Simulation summary

Co (cobalt metal) (space group Fm-3m), complex of substitutional Mn_Co with off-centre F_Co, supercell of 108 sites, pair distance 4.25 Å, ideal sites 3.51 Å apart, no shared host neighbours, F with 4 neighbouring Co
functional: r2SCAN
Mn site moment, m(Mn): 3.42 μ_B
F site moment, m(F): 0.09 μ_B

amorphous Si-O-C network in which 9% of the atoms are C and none are H (model stoichiometry Si<sub>42</sub>C<sub>10</sub>O<sub>64</sub>), reaction Si-C + HCl → Si-Cl + H-C of one molecule with one Si-C bond, at one 1.89 Å bond picked as typical, with the attacked Si bonded to 3 O and 1 C, and the leaving C to 4 Si at angles of 107°, 114° and 117° to the bond, with the molecule beside it, before it reacts
functional: r²SCAN+rVV10
remark: the glass is a bond-switching model
distance between the attacked Si and the leaving C: 1.90 Å
Si–Cl_mol distance at the attacked Si: 3.00 Å
separation of the migrating hydrogen from the molecule-derived chlorine: 1.32 Å
d(C_leaving–H_transferred): 3.79 Å

W(110) bearing 0.9 terrace F per nm², etch step *WO + *F → WOF(g) (the W is an adatom, and takes F from the terrace), lateral cell area of 1.13 nm²
functional: rev-vdW-DF2//r²SCAN+rVV10
remark: not checked against measurements
energy of reaction to the adsorbed products, desorption energy not included: -0.93 eV
energy change to the adsorbed product in its lowest-energy binding mode found: -1.03 eV

wurtzite gallium(III) nitride, Ge–Li complex (Ge<sub>Ga</sub>–Li<sub>Ga</sub>), most stable geometry for each charge state
functional: r2SCAN
remark: not checked against measurements
lowest principal value of the elastic dipole tensor for q = -1, E<sub>F</sub> = E<sub>VBM</sub> (positive = expansive): -1.7 eV
median eigenvalue of P<sub>ij</sub> for q = -1 and E<sub>F</sub> = E<sub>v</sub> (positive = lattice expansion): -1.3 eV
largest principal value of the elastic dipole tensor in charge state -1 with the Fermi level at the VBM (positive for lattice expansion): 1.0 eV

V_Ga near the interface of Al<sub>2</sub>O<sub>3</sub> on Ga-terminated GaAs(001), 9.0 Å into the GaAs from interface 2, the lower cation-terminated (001) face of GaAs against Al2O3, at a site bonded to 4 As
functional: HISS
remark: one site in one model; a metastable level in HSE06; the defect moves or rebonds away from this site; not converged with the cell's size; the same calculation in HSE06 missed its lab check
+1/0 CTL relative to the GaAs VBM: 1.18 eV
+1/-1 CTL relative to the GaAs VBM: 0.61 eV
0/-1 CTL relative to the GaAs VBM: 0.05 eV

HfSiO<sub>4</sub> (hafnium orthosilicate) (space group I4<sub>1</sub>/amd), Sb substituting for Hf (Sb<sub>Hf</sub>), spin state with total moment 0 μB for defect charge +1 and 1 μB for defect charge 0
functional: DD-r²SCAN
remark: one charge is never the lowest (negative U); such barriers missed their lab check, and real ones can be far lower
height of the crossing point above the initial-state minimum in the configuration coordinate diagram, electron capture at q = +1: 1.47 eV
Marcus activation energy for electron capture by the defect in charge state +1: 1.58 eV
classical barrier for hole capture at charge state 0 (configuration-coordinate diagram): 1.76 eV
ΔE<sub>b</sub> for h⁺ capture (Marcus), initial charge state 0: 1.24 eV

bare β-Ga<sub>2</sub>O<sub>3</sub> (010) surface, Al atom (in C2H6Al; bonded to 2 C, and to 2 O of the surface) of reacted AlMe3 (split into C2H6Al (on Ga and O) and CH3 (on Ga)), adsorption density 0.73 nm⁻²
functional: r²SCAN ΔSCF on r²SCAN+rVV10 geometries
remark: not checked against measurements; the surface is metastable, as it has a lower form; other products may be lower
XPS chemical shift of Al 2p3/2 with respect to Al bound to 3 C in gaseous trimethylaluminium: 0.77 eV
initial-state contribution to the Al 2p3/2 core-level binding-energy shift relative to Al bonded to 3 C in gaseous AlMe3: 2.06 eV
core-hole screening contribution to the Al 2p3/2 BE shift, referenced to Al bonded to 3 C in gaseous Al(CH3)3: -1.29 eV

amorphous indium zinc oxide with an atomic In:Zn ratio of 1:2, In atom (neighbours O at 2.05, 2.05, 2.14, 2.19 and 2.35 Å; nearest metal Zn at 2.84 Å; 4.97 Å from the defect) at an O vacancy with one H 3.9 Å away (charge 0; as H on metal; the missing O was bonded to 1 In and 3 Zn; the metals nearest to the vacant site are In at 1.9 Å, Zn at 1.9 Å, In at 2.4 Å, In at 2.6 Å and Zn at 3.2 Å)
functional: LAK on r²SCAN geometries
remark: a learned potential made the glass; it may ionize in a larger cell; this form is never the stable one in HSE06
atomic s spin population ρ<sub>s</sub> in the PAW sphere: 0.001 electrons
p spin population ρ<sub>p</sub> inside the atom's PAW sphere: 0.001 electrons
spin-up minus spin-down d occupation in the atom's PAW sphere: 0.000 electrons